We ran HSE06 on Mo5Ta3 in P4/mmm and found that its calculated energy band gap is 0.00 eV. When AlSe2 in Pa-3 is calculated with r²SCAN+rVV10 (remark: doubtful: it includes the strain energy of another functional's geometry), the ΔH_f is -0.59 eV per atom. We ran SevenNet-l3i5 (machine-learned potential) on Cs3NaSe4 in Immm and found that its softest optical mode frequency at q = 0 (negative if unstable) is 23.51 1/cm. We ran HSE06 on Al2Ir3Ta in P4/mmm and found that its cell volume per atom is 14.1 Å³/atom. We ran TPSS on AgAlO2 in P63/mmc (+1.2% biaxial strain in the (11-20) plane) and found that its lowest photon energy hν with α ≥ 10 μm⁻¹ is 2.975 eV, its optical reflectivity at a wavelength of 589 nm is 20.95 %, its refractive index at 589 nm is 2.688, its optical extinction coefficient at a wavelength of 589 nm is 0.000, its refractive index at 193 nm is 0.930 and its optical extinction coefficient at a wavelength of 193 nm is 0.763. When PtCoMnMg in P-42m is calculated with MACE-MPA-0 (machine-learned potential), the cell volume per atom is 14.0 Å³/atom. When gamma-brass In4Cu9 (under 7.5 GPa pressure) is calculated with PBEsol, the density of states N(E) averaged over approximately E_F ± 0.4 eV is 0.181 states/eV per atom. We ran EAM (force field) on Ni3Pt5Fe2 in C2/m (uniaxially strained by +1% along [010]) and found that its E(ε) − E(0) is 0.294 meV per atom and its uniaxial stress (tension positive) is 0.737 GPa. We ran HSE06+D3(BJ) on PtZrHfS6 in P3m1 and found that its calculated energy band gap is 1.29 eV. We ran PBEsol+DMFT on Zn2Ni5Cu in I4/mmm (constrained to the CuNi5Al2 lattice) and found that its largest screened d-shell local moment in the paramagnetic phase is 0.269 Bohr magnetons, its maximum short-time (τ = 0) d-shell moment is 0.998 Bohr magnetons and its quasiparticle mass enhancement is 1.866. When pre-perovskite PbTiO3 in I4/m (-1.2% uniaxial strain along [001]) is calculated with r2SCAN, the E(ε) − E(0) is 1.147 meV per atom and the uniaxial stress (tension positive) is -1.984 GPa. We ran HSE06 on GaAlPAs in Pmm2 (+2.25% biaxial strain in the (100) plane, other dimensions held) and found that its calculated energy band gap is 1.85 eV. We ran MS-B86bl on Sc2SbO2 in I4/mmm and found that its cell volume per atom is 17.0 Å³/atom. We ran r²SCAN-L on B2 CoGa in Pm-3m (+2.4% uniaxial strain along [001]) and found that its mean carrier speed at the Fermi energy is 2.803 10⁵ m/s, its E(ε) − E(0) is 1.773 meV per atom and its uniaxial stress (tension positive) is 1.082 GPa. We ran HISS on TaPt3 in Fm-3m (on the lattice of TaCu3) and found that its density of states N(E) averaged over approximately E_F ± 0.2 eV is 0.534 states/eV per atom and its mean carrier speed at the Fermi energy is 5.893 10⁵ m/s. We ran r2SCAN on SnGe in C2/m (-1.6% biaxial strain in the (001) plane) and found that its maximum distance from Sn to its first-shell neighbors is 2.828 Å and its strain perpendicular to the (001) plane is 1.102 %. When Ir4FeMg2Ge3 in P-4m2 is calculated with r2SCAN, the density is 10.80 g/cm3, the average nearest-neighbour interatomic distance is 2.549 Å, the unit cell dimension a is 3.984 Å, the c-axis length is 10.58 Å and the Mg-site bond length averaged over the 16 nearest neighbours is 3.186 Å. We ran r²SCAN+rVV10 on CaMgPF in P4/nmm and found that its density is 2.681 g/cm3, its average nearest-neighbour interatomic distance is 2.453 Å, its unit cell dimension a is 4.056 Å, its c-axis length is 8.611 Å and its Ca-site bond length averaged over the 4 nearest neighbours is 2.358 Å. We ran HSE06 on FeRuBa2O6 in Fm-3m (uniaxially strained by -0.75% along [111]) and found that its calculated energy band gap is 1.38 eV. When Hf2SeS in P-3m1 (on the lattice of Ti2SeS) is calculated with HSE06, the density of states N(E) averaged over approximately E_F ± 0.4 eV is 0.308 states/eV per atom. When SrNiO3 (strontium nickelate) in P6_3mc ((11-20) biaxial strain, ε = -1.5%) is calculated with HSE06, the calculated min. direct gap is 3.209 eV, the E(ε) − E(0) is 3.923 meV per atom and the average in-plane stress (tensile positive) is -3.282 GPa. When ZnRhSr2N in P4/mmm is calculated with LDA, the density of states N(E) averaged over approximately E_F ± 0.2 eV is 0.429 states/eV per atom. We ran r2SCAN on Cr3WNb4N4 in Amm2 (uniaxially strained by +0.5% along [100]) and found that its maximum distance from N to its first-shell neighbors is 2.341 Å and its mean transverse strain ε_trans is -0.132 %. We ran LDA on Ge6SSe2Te3 in C2/m (remark: doubtful: the gap is so narrow that the bands may be inverted) and found that its electron effective mass m* is 0.09 m_0.